When AuS (gold monosulfide) [C2/m] is calculated with r2SCAN+rVV10 shifted to the HSE06 gap, the calculated blueshift of the absorption onset from the bandgap is 0.93 eV, the optical absorption edge at 10 μm⁻¹ (direct transitions only) is 1.99 eV, the 589 nm absorption coefficient due to k-conserving transitions is 14 per μm and the ideal solar cell efficiency for a 0.5 μm thick absorber with direct absorption only is 10.2 %.
We ran r2SCAN on Ta2V3Ge [P63/mmc] and found that its bandwidth of hyperbolic dispersion is 0.00 eV and its ⟨ε2^inter⟩ (800–2500 nm) is 43.
We ran r2SCAN on RbK5I6 [C2/m] and found that its Eg (r2SCAN, no SOC) is 4.64 eV.
We ran r2SCAN on WNi4Pt4 [I4/mmm] and found that its B0 is 248 GPa.
We ran r2SCAN+U on CaVAs2O7 [P21/c] and found that its electron effective mass me* along the b direction is 7.2 mₑ and its electron mass 6° off the a-axis is 18 mₑ.
When CsK2WF6 [P21/c] is calculated with r2SCAN+U, the VB1–VB2 splitting in the spin channel of the VBM is 0.00 eV.
We ran r2SCAN+rVV10 shifted to the HSE06 gap on C8H4N16O2 [P21/c] and found that its long-wavelength refractive index is 1.88, its high-frequency dielectric constant is 3.55, its n(589 nm) is 1.98, its Δn (long-wavelength limit) is 0.180, its birefringence Δn at 589 nm is 0.151 and its Abbe number Vd is 9.9.
We ran HSE06 on Fr2NpCl6 [P-3m1] and found that its calculated band-gap energy is 3.7 eV.
We ran r2SCAN on K3PtF7 [P4/mbm] and found that its mean atoms-in-molecules (AIM) basin volume for K is 19.5 Å^3, its mean atoms-in-molecules (AIM) basin volume for Pt is 12.1 Å^3 and its mean atoms-in-molecules (AIM) basin volume for F is 15.2 Å^3.
When Ca3Ni3Zn [Cmcm] is calculated with r2SCAN (remark: metallic, and in good metals electrons carry most of the heat), the ratio of bulk to shear moduli (K/G) is 2.12, the longitudinal wave velocity is 4.73 km/s, the speed of sound (transverse waves) is 2.54 km/s, the vm is 2.84 km/s, the Debye characteristic temperature is 313 K and the minimum lattice thermal conductivity is 0.75 W/m·K.
When Ba2PdAg [P4/mmm] is calculated with r2SCAN, the unscreened Drude plasma energy is 3.98 eV, the lowest principal unscreened plasma frequency is 3.81 eV, the position of the lowest plasmon resonance is 1.13 eV, the width of the transparent region above the plasmon frequency is 0.00 eV, the solar-weighted absorptance of an optically thick sample is 52 % and the luminous transmittance T_lum for a 10 nm thin film is 27 %.
When Sr3As4 [Fdd2] is calculated with r2SCAN+rVV10, the ⟨q_Bader⟩(Sr) is 1.42 e and the ⟨q_Bader⟩(As) is -1.06 e.